DFT results

Compound; Space group; Method; Result
orthorhombic Cd₃HgSe₂S₂; Amm2; DFT (PBEsol); average volume per atom 26.7 Å³ per atom
Al5GaSi6P6; Cm; r2SCAN+D4; "orientationally averaged effective hole mass (harmonic average) 0.317 m0; E_mix (ref. AlSiP and GaSiP, both R3m) -2.547 meV atom⁻¹"